Formula; Space group; Case; Functional; Remark; Result; measured
spinel Y₂ZnS₄; -; -; an independent-particle absorption spectrum (r²SCAN+rVV10, shifted to HSE06's gap); -; "calculated height of the onset of absorption above the band gap 1.39 eV; birefringence at 589 nm 0.000; refractive index at 589 nm 2.53"; -
MgPdO₃; R-3; gap: G0W0, wavelength: 193, thickness: 500; an independent-particle absorption spectrum (r²SCAN, shifted to G0W0's gap); -; "calculated height of the onset of absorption above the band gap 0.08 eV; refractive index at 193 nm 1.20; birefringence at 193 nm 0.392"; -
LiPr₂FeO₆; P2₁/c; gap: own, wavelength: 633, thickness: 200; DFT (r2SCAN); 4f levels left out; "calculated height of the onset of absorption above the band gap 0.13 eV; calculated Kane energy of the transition across the least direct gap 0.04 eV; refractive index at 633 nm 3.38; birefringence at 633 nm 0.592"; -
W₂SiTeSe₅; P2; -; an independent-particle absorption spectrum (r²SCAN+rVV10, shifted to HSE06's gap); -; "calculated height of the onset of absorption above the band gap 0.00 eV; birefringence at 589 nm 0.905; refractive index at 589 nm 3.34"; -
Ti₃O₃N₂; Cmcm; -; an independent-particle absorption spectrum (r²SCAN, shifted to G0W0's gap); -; "calculated height of the onset of absorption above the band gap 0.14 eV; birefringence at 589 nm 0.387; refractive index at 589 nm 2.77"; -
FeMoO₃; R-3; -; r²SCAN+U; -; "calculated height of the onset of absorption above the band gap 0.01 eV; birefringence at 589 nm 0.419; refractive index at 589 nm 2.60"; -
LiMgAuAl₂O₅; P2₁/m; -; an independent-particle absorption spectrum (r²SCAN, shifted to HSE06's gap); -; "calculated height of the onset of absorption above the band gap 0.62 eV; birefringence at 589 nm 0.406; refractive index at 589 nm 2.31"; -
Cu₂NiTiO₄; P2/m; gap: HSE06, wavelength: 589, thickness: 500; an independent-particle absorption spectrum (r²SCAN+U, shifted to HSE06's gap); -; "calculated height of the onset of absorption above the band gap 0.12 eV; refractive index at 589 nm 2.83; birefringence at 589 nm 0.196"; -
BeSi₃H₆; P-1; -; an independent-particle absorption spectrum (r²SCAN, shifted to HSE06's gap); -; "calculated height of the onset of absorption above the band gap 0.48 eV; birefringence at 589 nm 0.547; refractive index at 589 nm 2.04"; -
ZnGa₄Se₅; P-3m1; -; an independent-particle absorption spectrum (r²SCAN, shifted to HSE06's gap); -; "calculated height of the onset of absorption above the band gap 0.19 eV; birefringence at 589 nm 0.015; refractive index at 589 nm 2.89"; -
NaAu₃Ga₄S₈; Pbam; gap: own, wavelength: 589, thickness: 500; DFT (r2SCAN); -; "calculated height of the onset of absorption above the band gap 0.20 eV; calculated Kane energy of the transition across the least direct gap 0.52 eV; refractive index at 589 nm 2.54; birefringence at 589 nm 0.298"; -
Pb₂ZnO₃; Cmc2₁; -; an independent-particle absorption spectrum (r²SCAN, shifted to HSE06's gap); -; "calculated height of the onset of absorption above the band gap 0.05 eV; birefringence at 589 nm 0.045; refractive index at 589 nm 2.22"; -
La3BeTiS7; P63; -; an independent-particle absorption spectrum (r²SCAN, shifted to HSE06's gap); -; "calculated height of the onset of absorption above the band gap 0.00 eV; birefringence at 589 nm 1.306; refractive index at 589 nm 2.25"; -
PtSnSe; R3; gap: HSE06, wavelength: 589, thickness: 500; an independent-particle absorption spectrum (r²SCAN+rVV10, shifted to HSE06's gap); -; "calculated height of the onset of absorption above the band gap 0.31 eV; refractive index at 589 nm 5.10; birefringence at 589 nm 0.093"; -
Be₂Si₅H₁₀; P-1; -; an independent-particle absorption spectrum (r²SCAN, shifted to HSE06's gap); -; "calculated height of the onset of absorption above the band gap 0.34 eV; birefringence at 589 nm 0.485; refractive index at 589 nm 2.00"; -
titanium(IV) oxide; Pbcn; -; an independent-particle absorption spectrum (r²SCAN, shifted to HSE06's gap); -; "calculated height of the onset of absorption above the band gap 0.17 eV; birefringence at 589 nm 0.108; refractive index at 589 nm 2.54"; "TiO2 (anatase, I41/amd): refractive index 2.52 (mean index); TiO2 (phase not stated): size of the birefringence 0.287 (single crystal)"
TlYSiO₄; Pnma; -; an independent-particle absorption spectrum (r²SCAN, shifted to HSE06's gap); -; "calculated height of the onset of absorption above the band gap 0.02 eV; birefringence at 589 nm 0.022; refractive index at 589 nm 2.10"; -
Rb₄Hf₄Ge₃O₁₆; P1; gap: HSE06, wavelength: 420, thickness: 500; an independent-particle absorption spectrum (r²SCAN, shifted to HSE06's gap); -; "calculated height of the onset of absorption above the band gap 0.13 eV; refractive index at 420 nm 1.67; birefringence at 420 nm 0.006"; -
technetium(III) bromide; Pmmn; -; an independent-particle absorption spectrum (r²SCAN+rVV10, shifted to HSE06's gap); -; "calculated height of the onset of absorption above the band gap 0.03 eV; birefringence at 589 nm 0.426; refractive index at 589 nm 2.37"; -
copper(II) titanate; P-1; gap: HSE06, wavelength: 193, thickness: 500; an independent-particle absorption spectrum (r²SCAN+U, shifted to HSE06's gap); -; "calculated height of the onset of absorption above the band gap 0.20 eV; refractive index at 193 nm 2.18; birefringence at 193 nm 0.463"; -
Ga2Se5; I4/m; -; an independent-particle absorption spectrum (r²SCAN, shifted to HSE06's gap); -; "calculated height of the onset of absorption above the band gap 0.12 eV; birefringence at 589 nm 1.333; refractive index at 589 nm 3.95"; -
disilicon trioxide; R-3c; gap: HSE06, wavelength: 589, thickness: 500; an independent-particle absorption spectrum (r²SCAN, shifted to HSE06's gap); -; "calculated height of the onset of absorption above the band gap 0.07 eV; refractive index at 589 nm 1.63; birefringence at 589 nm 0.024"; Si2O3 (phase not stated): refractive index 1.57 (film, at 550 nm)
Mg2Zn5Al2O14H14Br4Cl2F4; P-1; -; an independent-particle absorption spectrum (r²SCAN+rVV10, shifted to HSE06's gap); -; "calculated height of the onset of absorption above the band gap 0.12 eV; birefringence at 589 nm 0.845"; -
Li5Nb5WO18; P1; gap: HSE06, wavelength: 546, thickness: 500; an independent-particle absorption spectrum (r²SCAN, shifted to HSE06's gap); -; "calculated height of the onset of absorption above the band gap 0.01 eV; refractive index at 546 nm 2.11; birefringence at 546 nm 0.274"; -
Mn3Fe5O12; R-3; gap: own, wavelength: 589, thickness: 500; r²SCAN+U; -; "calculated height of the onset of absorption above the band gap 0.06 eV; calculated Kane energy of the transition across the least direct gap 0.00 eV; refractive index at 589 nm 2.84; birefringence at 589 nm 0.245"; -
K12Pr10Se3S20; P2; gap: HSE06, wavelength: 589, thickness: 500; an independent-particle absorption spectrum (r²SCAN+rVV10, shifted to HSE06's gap); 4f levels left out; "calculated height of the onset of absorption above the band gap 0.30 eV; refractive index at 589 nm 2.37; birefringence at 589 nm 0.371"; -
La3InSiTe7; P63; -; an independent-particle absorption spectrum (r²SCAN, shifted to HSE06's gap); -; "calculated height of the onset of absorption above the band gap 0.25 eV; birefringence at 589 nm 0.088; refractive index at 589 nm 3.97"; -
Ba₄Mg₂B₃C₉O₁₅N₉; R3; gap: HSE06, wavelength: 589, thickness: 500; an independent-particle absorption spectrum (r²SCAN, shifted to HSE06's gap); -; "calculated height of the onset of absorption above the band gap 0.04 eV; refractive index at 589 nm 1.83; birefringence at 589 nm 0.285"; -
Ga₅As₅H₅IBr₄; Cm; -; an independent-particle absorption spectrum (r²SCAN+rVV10, shifted to HSE06's gap); -; "calculated height of the onset of absorption above the band gap 0.02 eV; birefringence at 589 nm 0.529; refractive index at 589 nm 2.67"; -
GdAu₃O₆; I4₁/a; gap: HSE06, wavelength: 589, thickness: 500; an independent-particle absorption spectrum (r²SCAN, shifted to HSE06's gap); -; "calculated height of the onset of absorption above the band gap 0.39 eV; refractive index at 589 nm 2.54; birefringence at 589 nm 0.224"; -
LaTcO₅; I4₁/amd; -; an independent-particle absorption spectrum (r²SCAN, shifted to HSE06's gap); -; "calculated height of the onset of absorption above the band gap 0.11 eV; birefringence at 589 nm 0.159; refractive index at 589 nm 2.20"; -
SrSn2S3; Imm2; -; an independent-particle absorption spectrum (r²SCAN+rVV10, shifted to HSE06's gap); -; "calculated height of the onset of absorption above the band gap 0.00 eV; birefringence at 589 nm 0.389; refractive index at 589 nm 4.24"; -